Within a photovoltaic cell's simulation (drift-diffusion, with HSE06's gap and AMSET on r2SCAN's bands), chalcopyrite CdSiAs₂ is found to have a cell efficiency under the lamp of 19.31 %, a fill factor under the lamp of 72 %, a short-circuit current per watt under the lamp of 473 mA/W and an open-circuit voltage under the lamp of 0.56 V.